- unmodified platinum (111), ordered monolayer of the phosphonic acid C10H6F17O3P (R-PO(OH)2 → RPO3* + H2, R = 1H,1H,2H,2H-perfluorodecyl), molecules packed at 2.5 per nm², 1 to a cell: rev-vdW-DF2 (remark: this kind of calculation missed its lab check) monolayer thickness (from the uncoated surface's top atom to the molecules', not counting H) 12.4 Å
- unmodified rhodium (111), ordered monolayer of the alcohol C10H5F17O (R-OH → RO* + ½ H2, R = 1H,1H,2H,2H-perfluorodecyl), molecules packed at 3.22 per nm², 2 to a cell: rev-vdW-DF2 (remark: this kind of calculation missed its lab check) monolayer thickness (from the uncoated surface's top atom to the molecules', not counting H) 12.9 Å